[HSE06] CuAgHPS₄ [P1, triclinic]: calculated E_gap = 2.83 eV
[r2SCAN+SOC] Ta4W3Mo4 [C2/m], (110) surface, 8.9 Å film: density of states within about 0.2 eV of the Fermi energy = 0.744 states/eV per atom